Calculated properties

Task: estimate the HSE06+BSE result for C10H12N2O4 [P-1].
Answer: E_B of the lowest-lying direct exciton 1.880 eV, energy of the lowest optically active exciton 4.440 eV and refractive index at 589 nm including excitonic effects 1.815